With GGA-PBEsol, we obtain for a Ga<sub>In</sub> center in ScInO<sub>3</sub> (space group R3c, rhombohedral) (1 in every 8 substituted) a substitution energy of -0.45 eV.

Calculations on a Zn<sub>Mn</sub> center in manganese monosulfide (space group I-4m2, tetragonal) (1 in every 16 substituted) with r²SCAN+rVV10 (remark: doubtful: it includes the strain energy of another functional's geometry) yield a substitution energy of 0.43 eV.

With MACE-MPA-0 (machine-learned potential), we obtain for an Ag<sub>Ni</sub> center in nickel (space group Fm-3m, cubic) (1 in every 27 substituted) a substitution energy of 1.21 eV.

Calculations on a Br<sub>Se</sub> center in WSSe (space group P-6m2, hexagonal) (1 in every 8 substituted) with PBE+D3(BJ) yield a substitution energy of 1.16 eV.